First-principles data

N12 gives Y5Ru2Ga in Fmmm a density of states within about 0.4 eV of the Fermi level of 0.809 states/eV per atom.